DFT results

According to HISS, an Si2=N• dangling bond near the Si3N4/polar Al0.25Ga0.75N interfaces (5.3 Å into the a-Si3N4 layer from interface 1 with the (0001) metal face of Al0.25Ga0.75N) (remark: one site in one model; shallow levels aren't counted) has a thermodynamically stable charge state for E_F at the Al0.25Ga0.75N valence band maximum of 1 e and a thermodynamically stable charge state at E_F = E_CBM in Al0.25Ga0.75N of -1 e.

According to TASK on r²SCAN geometries, Si3Ge (P-4m2) with Ti on 6.25% of the Ge sites (7.5×10²⁰ cm⁻³) (ordered alloy, periodic array of neutral dopants, at the undoped r2SCAN lattice, no spin-orbit coupling) (remark: not checked against measurements; the conduction band edge is ill-defined) has a dopant-induced shift of the lowest CBM sublevel of -0.142 eV, a spectral weight (split conduction band edge, lowest level) of 47 %, a ΔE of the second-lowest split CBM level (doped minus undoped) of 0.321 eV and a spectral weight of the second-lowest sublevel of the split CBM of 39 %.